Crystal, Space group, Method, Computed E_g^dir [eV]
CaHe2ZrF6, Fm-3m, r2SCAN, 7.689